First-principles data

cleavage of Si2H6* to 2 SiH3* on Si-terminated tetragonal MoSi2(112) at 16.9 nm⁻² F precoverage, 1.24 nm² surface supercell | rev-vdW-DF2 (remark: not checked against measurements; the surface itself rearranges; the layer rearranges into a higher form than its reference, and a lower one may exist; the layer has a lower arrangement that the search missed; may include a further rebuilding of the surface) | ΔE_r (each adsorbed species calculated separately) 1.05 eV
a-SiO2 (4.1 F/nm²), etch step (*O)SiF3 + *Si-F → *O-*Si + SiF4(g) (SiF4 leaving, with a neighbour's F; once the site has reacted with 2 HF), four-coordinate Si site, Si-F = 1.56/1.57/1.57 Å and Si-O = 1.60 Å in the initial state, 1.60 Å bond dissociates, 1.45 nm² periodic cell | HSE06-D3(BJ)//r²SCAN+rVV10 with a ωB97M-V cluster correction (remark: not checked against measurements; one patch of a glass that a learned potential made; one site of one small amorphous model; the surface is metastable, as it has a lower form) | ΔE_rxn to the adsorbed (pre-desorption) products 2.13 eV
the reaction N2H4* → 2 NH2* on Ir(111) precovered with 1.9 (Cp) per nm², 1.61 nm² cell | RPBE//rev-vdW-DF2 (remark: not checked against measurements; the layer rearranges into a lower form than its reference; the layer has a lower arrangement that the search missed) | ΔE_r (each adsorbed species calculated separately) -0.71 eV
CH3C(O)2CHC(CH3)O* → acac* + O* on the Rh(100) surface, acac: acetylacetonate | optB88-vdW//rev-vdW-DF2 (remark: not checked against measurements) | ΔE_r (each adsorbed species calculated separately) -0.56 eV
Cl elimination from adsorbed SiClOCH3 to adsorbed SiOCH3 on Si-terminated ZrSi2(021) (lattice axes c < a < b) | RPBE//rev-vdW-DF2 (remark: not checked against measurements) | ΔE_r (each adsorbed species calculated separately) -0.65 eV
the reaction AlH(N(CH3)2)2* → AlH(N(CH3)2)* + N(CH3)2* on Al-terminated NiAl(100) | rev-vdW-DF2 (remark: this method puts whole depositions too far uphill) | ΔE_r (each adsorbed species calculated separately) 0.04 eV
the reaction HfCp2(NH)* → HfCp2* + NH* on Hf/N-terminated HfN(100) | optB88-vdW//rev-vdW-DF2 (remark: this method puts whole depositions too far uphill; an adsorbate's ring lies on the surface, and has nearly left its metal) | ΔE_r (each adsorbed species calculated separately) 1.56 eV
clean (10-10) AlN, reaction SiH2Cl2(g) → SiH2Cl* + Cl* (dissociative adsorption; SiH2Cl goes to the N atom and Cl to the Al atom) at two bonded surface atoms (bare Al and bare N), 1.23 nm² surface cell | rev-vdW-DF2//r²SCAN+rVV10 (remark: not checked against measurements; the path is probably at a poor site) | reaction energy ΔE_r with respect to the isolated reactants -3.34 eV
the reaction HCOOH* → HCO* + OH* on Ru(0001) precovered with 11.8 F per nm², 1.02 nm² cell | optB88-vdW//rev-vdW-DF2 (remark: not checked against measurements) | ΔE_r (each adsorbed species calculated separately) 1.69 eV
β-Si3N4(0001) with NH2 at 6.0 × 10¹⁴ cm⁻² and NH at 6.0 × 10¹⁴ cm⁻², reaction N-H* + N-AlMe(OiPr)* → (N)2Al(OiPr)* + CH4 (later ligand exchange; following N-H* + AlMe2(OiPr) → N-AlMe(OiPr)* + CH4; the grafted Al is bonded to one N and two NH2 of the surface), 1.50 nm² surface cell | rev-vdW-DF2//r²SCAN+rVV10 (remark: not checked against measurements; other bonds change too) | E(separated products) − E(initial state) -0.12 eV | reaction energy with the products still adsorbed -0.26 eV | desorption energy E_des of the gaseous product 0.14 eV
reaction Al(CH3CH(CH2)CH3)2F* → Al(CH3CH(CH2)CH3)F* + CH3CH(CH2)CH3* on Al-terminated D023-ZrAl3(110) | r²SCAN+rVV10//rev-vdW-DF2 (remark: this method puts whole depositions too far uphill) | ΔE_r (each adsorbed species calculated separately) -0.05 eV
*HCN → *CN + *H on the Al/Ru-terminated RuAl(110) facet | optB88-vdW//rev-vdW-DF2 (remark: not checked against measurements) | ΔE_r (each adsorbed species calculated separately) 0.17 eV